Computed values

SnGe4Si in P3m1 by PET-OMAD-S (machine-learned potential) -> elastic modulus C44 27.77 GPa, isotropic Poisson ratio (VRH) 0.276, estimated Vickers hardness (empirical correlation) 4.864 GPa, longitudinal sound velocity vl (polycrystalline) 4.555 km/s, transverse wave speed cT in a polycrystalline solid 2.532 km/s, Debye temperature from elastic wave velocities 290.7 K
IrAgPtNiAl4 in Pmmm by DFT-PBEsol (remark: without LO-TO splitting) -> top zone-centre optical mode 402 cm^-1
Hg3Ag in Pmm2 by DFT-r2SCAN -> density of states within about 0.2 eV of the Fermi energy 0.263 states/eV per atom, ⟨vF⟩ 10.92 10⁵ m/s
ordered Mg0.5Zn0.5Se0.5Te0.5 in R3m by WC -> calculated direct band gap 0.400 eV
A-lanthanum(III) oxide by DFT-HSE06 (remark: doubtful) -> directionally averaged hole effective mass (harmonic mean) 1.616 m_e
CoPd7Si2 in I4/mmm by MACE-MPA-0 (machine-learned potential) -> bulk modulus 150 GPa
VAg in P21/m by DFT-r2SCAN (remark: doubtful) -> density of states within about 0.2 eV of the Fermi energy 0.675 states/eV per atom, ⟨vF⟩ 3.759 10⁵ m/s
B2 PdCu by AM05 -> ⟨vF⟩ 3.035 10⁵ m/s